DFT results

| Compound | Symmetry | Theory | Result |
|---|---|---|---|
| Ti$_{3}$GeO$_{8}$ | #115 | G0W0 with spin-orbit coupling | calculated bandgap energy 4.06 eV |
| YMgGe | #189 | Meep, on r2SCAN | wire-grid polarizer extinction ratio at 365 nm 33.2 dB; wire-grid polarizer transmittance at 365 nm 66 % |
| Ti3Nb2Al | Cmmm | r2SCAN | net spin moment 0.00 μ_B/atom |
| ordered SnSb$_{0.5}$As$_{0.5}$ | #166 | r2SCAN | net spin moment 0.00 μ_B/atom |